{"compound": "amorphous 2:1:1 indium-gallium-zinc oxide", "system": "H atom (neighbours In at 1.75 Å (which has 5 O), In at 2.08 Å (5 O); nearest O at 2.25 and 2.56 Å) at interstitial H (charge -1; as H on metal; nearest metals In at 1.8 Å, In at 2.1 Å, In at 2.8 Å, Ga at 3.1 Å and In at 3.2 Å)", "method": "HSE06 on r²SCAN geometries", "remark": "such values missed their lab check, which had only other elements; a learned potential made the glass; usually not the lowest form at this charge", "C_Q (e²qQ/h) of ²H [MHz]": 0.065, "asymmetry η_Q of the quadrupole coupling tensor": 0.24}
{"compound": "hexagonal La₂O₃", "space_group": "P3̄m1, #164", "system": "C incorporated on the La sublattice (C_La), net spin 0 μB at charge -1 and 1 μB at charge -2, in a metastable form at charge -1", "method": "HISS", "remark": "it has rearranged away from the named sites; one charge is never the lowest (negative U); the same atoms are lower as another defect; the host also self-traps holes; from an extrapolated curve; such barriers missed their lab check, and real ones can be far lower", "Marcus-theory energy barrier to hole capture, initial charge -2 [eV]": 2.27}
{"compound": "amorphous In-Ga-Zn oxide (In:Ga:Zn = 3:1:2)", "system": "O atom (bonded to 1 In, 1 Ga and 2 Zn; 3.04 Å from the defect) at interstitial H (charge -1; as H on metal; nearest metals Zn at 1.7 Å, In at 1.8 Å, In at 2.8 Å, In at 2.8 Å and Ga at 3.4 Å)", "method": "r²SCAN", "remark": "not checked against measurements; a learned potential made the glass; usually not the lowest form at this charge; without the cell's charged background, about 0.2 eV higher per unit of positive charge; with the core hole its sign may differ", "ΔE_B(O 1s, initial state) with respect to the pristine-film O average [eV]": 0.58, "initial-state oxygen 1s core-electron binding energy minus that of the same atom without the defect [eV]": -0.17}
{"compound": "Ru", "space_group": "P63/mmc", "system": "cleavage through a sheet of Mn on Ru sites in the (0001) plane, 3.95 Mn per nm² or 1 per 4 primitive cells of the plane, neutral cell, cut between atomic planes 2.13 Å apart", "method": "r²SCAN", "remark": "not checked against measurements; r2SCAN probably overstates the clean faces' magnetism", "change in work of separation per Mn solute atom vs. the undoped crystal, without surface relaxation [eV]": -0.62, "maximum traction under rigid separation [GPa]": 36.7, "relative change in peak traction with respect to the pure crystal [%]": -7.5}
{"compound": "pristine iridium (111) substrate", "system": "surface Ir atom (bonded to 9 Ir, and to Cl of the adsorbate; level with the adsorbate-free surface's top heavy atom; one of 3 alike) beside the adsorbed product of the step TiCl4 → TiCl3* + Cl*, coverage 0.98 per nm²", "method": "PBEsol ΔSCF on r²SCAN+rVV10 geometries", "remark": "its lab check passed, but had no case like this; the product may have lower forms", "Ir 4f7/2 core-level binding energy (CLBE, Fermi-level reference, aligned to one measured peak) [eV]": 60.45, "ΔBE(Ir 4f7/2) vs. the substrate peak [eV]": -0.35}
{"compound": "amorphous Ga-Zn oxide (Ga:Zn = 1:5)", "system": "O atom (bonded to 1 Ga and 3 Zn at 1.95 to 2.11 Å), defect-free, quenched sample 3", "method": "LAK on r²SCAN geometries", "remark": "such values missed their lab check; a learned potential made the glass", "¹⁷O quadrupolar coupling constant C_Q [MHz]": 1.97}
{"compound": "α-cristobalite SiO₂(101) with 4.9 single Si-OH groups per nm²", "system": "reaction Co(CO)3(NO) → Co(CO)2(NO)* + CO (neutral ligand's displacement), 1.63 nm² cell", "method": "r²SCAN+rVV10", "q_B(reacting O, TS) [e]": -1.46, "q_B(reacting Co, TS) [e]": 0.84, "q_B(reacting C, TS) [e]": 1.16}
{"compound": "reaction Cu(hfac)(cod)* → Cu(cyclo[CCH2CH2CHCHCH2CH2CH])(hfac)* + H* on Al-terminated θ-CuAl2(001) precovered with 13.7 H per nm²", "system": "1.83 nm² cell, cod: 1,5-cyclooctadiene, hfac: hexafluoroacetylacetonate", "method": "RPBE//rev-vdW-DF2", "remark": "the barrier may be too high, as the path starts above the reactants' lowest state; the surface itself rearranges; the layer rearranges into a higher form than its reference, and a lower one may exist; may include a further rebuilding of the surface; a lower path, on which other bonds change too, may exist; any barrier to entering the layer is left out", "transition-state energy referenced to the vapor-phase reactant [eV]": 2.68}